{"compound": "C2H8IN", "space_group": "C2/m", "system": "under 1.5 GPa pressure", "method": "DFT (LDA)", "remark": "doubtful", "hole effective mass m_h* harmonically averaged over directions [m₀]": 1.508}
{"compound": "YHBrI", "space_group": "P-3m1", "method": "optB88-vdW", "remark": "without LO-TO splitting", "maximum zone-center phonon frequency (no LO-TO splitting) [cm⁻¹]": 1021}
{"compound": "SrBi2NbO6", "space_group": "R3", "method": "DFT-r2SCAN", "N(E) within ~0.2 eV of E_F [states/eV per atom]": 0.250}
{"compound": "MgCd2Zn4Te7", "space_group": "R3m", "system": "(0001)-plane biaxial strain: +0.75%", "method": "DFT-r2SCAN", "strain perpendicular to the (0001) plane [%]": -0.487}